{"formula": "Ti2CdCl4", "sg": "C2/m", "case": "at 2 GPa", "xc": "HSE12s", "computed band gap [eV]": 0.00}
{"formula": "ZrHfSn", "sg": "P4/nmm", "xc": "DFT (PBEsol)", "volume [Å³/atom]": 22.0}